Computed values

RuHf₃N₄ in Cmmm
functional: LDA
remark: doubtful: it relaxed to a cell whose proportions differ from the given one's by over 8%
ΔH_f: -1.56 eV per atom

AlPd₇ in Fm-3m
functional: PET-OMat-S (machine-learned potential)
ΔH_f: -0.32 eV per atom